According to WC, HfNi₂Si₂ (space group No. 129) has a density of states within about 0.4 eV of the Fermi energy of 0.452 states/eV per atom.
According to N12, MgW₂O₆ (space group No. 31) has a density of states within about 0.4 eV of the Fermi energy of 0.352 states/eV per atom.